Computed values

compound & functional & remark & Vth change [V] & added thickness [Å] & energy per cation with respect to the bulk crystalline oxide [eV] \\
\hline
amorphous-SiO$_{2}$/mostly crystalline HfO$_{2}$ interface with an oxide layer of Nb and Lu in a 75:25 ratio & DFT-r2SCAN & a learned potential made the glass & -0.070 & 3.181 & 0.034 \\
amorphous-SiO$_{2}$/mostly crystalline HfO$_{2}$ interface with an oxide layer of Dy and Ga in a 50:50 ratio & DFT-r2SCAN & a learned potential made the glass & -0.204 & 2.280 & 0.061 \\
amorphous-SiO$_{2}$/mostly crystalline HfO$_{2}$ interface with an oxide layer of Zr and Sr in a 75:25 ratio & DFT-r2SCAN & a learned potential made the glass & -0.429 & 2.624 & -0.034 \\
amorphous-SiO$_{2}$/mostly crystalline HfO$_{2}$ interface with an oxide layer of Sc and Ga in a 75:25 ratio & DFT-r2SCAN & a learned potential made the glass & -0.206 & 2.116 & 0.262 \\
amorphous-SiO$_{2}$/mostly crystalline HfO$_{2}$ interface with an oxide layer of Sr and Ta in a 50:50 ratio & DFT-r2SCAN & a learned potential made the glass & -0.627 & 2.927 & -0.667 \\
amorphous-SiO$_{2}$/mostly crystalline HfO$_{2}$ interface with an oxide layer of Ba at a dose of 3.6×10¹⁴ cations per cm² & DFT-r2SCAN & a learned potential made the glass; this method failed its lab check & -0.871 & 1.582 & -1.877 \\
amorphous SiO2/largely crystalline HfO2 with an oxide layer of Te, at 10.9×10¹⁴ cations/cm² & DFT-r2SCAN & a learned potential made the glass; this method failed its lab check & -0.941 & 5.379 & -0.047 \\
amorphous SiO2/largely crystalline HfO2 with an oxide layer of 75% Nd and 25% Sm & DFT-r2SCAN & a learned potential made the glass & -0.480 & 2.746 & -0.356 \\
a-SiO$_{2}$/largely crystalline HfO$_{2}$ with a dipole layer of mixed oxide, 50% Be plus 50% Mg, dosed at 10.9×10¹⁴ cations cm⁻² & DFT-r2SCAN & a learned potential made the glass; this method failed its lab check & -0.399 & 1.904 & 0.263 \\